r2SCANh run on Ba2LaNbO6 (C2/m) finished: net magnetization = 0.00 μB/atom